Computed values

When Sn₃Ga₄Co₆Ge in C2, No. 5 is calculated with hybrid DFT (HSE06) (remark: doubtful: it includes the strain energy of another functional's geometry), the energy relative to the composition-weighted average of Co₃Ga₂Ge₂ and Co₃Ga₂Sn₂ in their Immm forms is -14.71 meV/atom.